BaYAgSSe2 (Cmcm) was studied in MACE-MPA-0 (machine-learned potential), where its heat of formation equals -1.59 eV per atom.
SrCuZn3 (Cmcm) was studied in hybrid DFT (HSE06) (remark: doubtful: it includes the strain energy of another functional's geometry), where its heat of formation equals -0.14 eV per atom.
Zr2CoGe (Pmc21) was studied in hybrid DFT (HSE06) (remark: doubtful: it includes the strain energy of another functional's geometry), where its heat of formation equals -0.52 eV per atom.
Within MACE-MPA-0 (machine-learned potential), Sc4RuCo (I422) is found to have a heat of formation of -0.33 eV per atom.
Within PET-MAD-S 1.6 (machine-learned potential), Ag5AuGe2 (Amm2) is found to have a heat of formation of 0.13 eV per atom.
TiB (Pnma) was studied in DFT-PBEsol, where its heat of formation equals -0.89 eV per atom. Experimentally, it has a formation enthalpy of -160.2 kJ/mol, or -0.8302 eV/atom (orthorhombic, 298 K).
Ti2PtS4Se2 (Cm) was studied in rev-vdW-DF2, where its heat of formation equals -1.02 eV per atom.
Within DFT (LDA), a sheet of CaC12 (P6/mmm) (1 layer) (remark: doubtful: it includes the strain energy of another functional's geometry) is found to have a heat of formation of -0.02 eV per atom.
TaSn3S2Se6 (P2/m) was studied in rVV10, where its heat of formation equals -0.44 eV per atom.
Within MACE-MPA-0 (machine-learned potential), BaSr2Pb2Nb4O15 (P3m1) is found to have a heat of formation of -2.68 eV per atom.
Ge4Bi2TaNbO12 (P1) was studied in r2SCAN+rVV10 (remark: doubtful: it includes the strain energy of another functional's geometry), where its heat of formation equals -1.76 eV per atom.
Within SevenNet-l3i5 (machine-learned potential), Mo2C (Pbcn) is found to have a heat of formation of -0.20 eV per atom. Experimentally, Mo2C (Pbcn) has a formation enthalpy of -52.3 kJ/mol (orthorhombic, 298 K).
Within DFT-PBEsol, KMnSbI6 (P312) is found to have a heat of formation of -0.79 eV per atom.
Cd5Zn2Se7 (R3m) was studied in revTPSS (remark: doubtful: it includes the strain energy of another functional's geometry), where its heat of formation equals -0.55 eV per atom.
CdSnAsP (I212121) was studied in DFT (r2SCAN), where its heat of formation equals -0.16 eV per atom.
Fe6Pt2PdNi (P4mm) was studied in hybrid DFT (HSE06), where its heat of formation equals -0.33 eV per atom.